Calculated properties

Within r²SCAN on r²SCAN+rVV10 geometries, Y in place of Hf paired with a vacancy of O at the 180° domain wall on (100) in polar orthorhombic (Pca21) HfO2 (with the tetragonal pattern kept and the polar layers in register, charge +1, defect at (0.5, 0, 0.5) and (0.25, -0.25, 0.25) of the non-polar parent's cell, 3-fold O site, one defect per 51 Å² of wall, wall moving with oxygen staying in its cation tetrahedron) (remark: not checked against measurements; depends on the cell's width) is found to have a clean-wall barrier for an equal wall area of 0.321 eV.

La in place of Hf paired with a vacancy of O at the 180° domain wall on (010) in polar orthorhombic (Pca21) HfO2 (with the tetragonal pattern kept and the polar layers in register, charge +1, defect at (0, 0, 0) and (-0.25, -0.25, 0.25) of the non-polar parent's cell, 3-fold O site, one defect per 53 Å² of wall, wall moving with oxygen staying in its cation tetrahedron) was studied in r²SCAN+rVV10 (remark: not checked against measurements), where its clean-wall barrier for an equal wall area equals 0.264 eV.

Si in place of Hf paired with a vacancy of O at the 180° domain wall on (010) in polar orthorhombic (Pca21) Hf0.5Zr0.5O2 (with the tetragonal pattern kept and the polar layers in register, cations ordered in planes that alternate along c, charge 0, defect at (0, 0, 0) and (0.25, -0.25, 0.25) of the non-polar parent's cell, 3-fold O site, one defect per 53 Å² of wall, wall moving with oxygen staying in its cation tetrahedron) was studied in PBEsol on r²SCAN+rVV10 geometries (remark: not checked against measurements), where its clean-wall barrier for an equal wall area equals 0.127 eV.